Computed values

Cu(100) (clean surface), ordered monolayer of the carboxylic acid C11H5F17O2 (R-COOH → RCOO* + ½ H2, R = 1H,1H,2H,2H-perfluorodecyl), 2.63 molecules per nm², 1 per cell; r2SCAN+rVV10 on rev-vdW-DF2 geometries (remark: this kind of calculation missed its lab check; such changes were mostly too negative); change in work function on coating 0.46 eV
pristine (0001) face of the α polymorph of Al<sub>2</sub>O<sub>3</sub>, ordered monolayer of the amine C4H11N (R-NH2 → RNH2*, R = butyl), 3.41 molecules per nm², 2 per cell; optB88-vdW on rev-vdW-DF2 geometries (remark: this kind of calculation missed its lab check; such changes were mostly too negative); change in work function on coating (the step in the vacuum level, with no band bending) -2.28 eV